Fr3Ag3Sb2 (space group R-3m, rhombohedral), Hg_Ag defect, 1-in-12 replacement; PET-MAD-S 1.6 (machine-learned potential); ΔE_sub: 0.2 eV
Ca2Pd6Ga (space group C2/m, monoclinic), In_Pd defect (11-fold site), 1-in-24 replacement; r2SCAN+SOC (remark: doubtful: it includes the strain energy of another functional's geometry); ΔE_sub: -0.3 eV
YPt2Cu (space group P4/mmm, tetragonal), Ni_Pt defect, 1-in-16 replacement; r2SCAN; ΔE_sub: 1.4 eV
AgGa6Sn (space group P4/mmm), Cu substituting for Ag, 1 in 4; vdW-DF-cx (remark: doubtful: it includes the strain energy of another functional's geometry); ΔE_sub: 0.3 eV
PdAu4In2 (space group Cmmm, orthorhombic), Cd_In defect, 1-in-8 replacement; MS-B86bl (remark: doubtful: it includes the strain energy of another functional's geometry); ΔE_sub: 0.1 eV
Sc3S4 (space group P-1, triclinic), O_S defect (5-fold site), 1-in-16 replacement; r2SCAN; ΔE_sub: -1.1 eV
α-Al2O3 (space group R-3c, rhombohedral), Mn_Al defect, 1-in-16 replacement; r2SCAN; ΔE_sub: 3.8 eV
BaAgSbSe3 (space group P2_1/m, monoclinic), Bi_Sb defect, 1-in-4 replacement; LDA (remark: doubtful: it includes the strain energy of another functional's geometry); ΔE_sub: -0.4 eV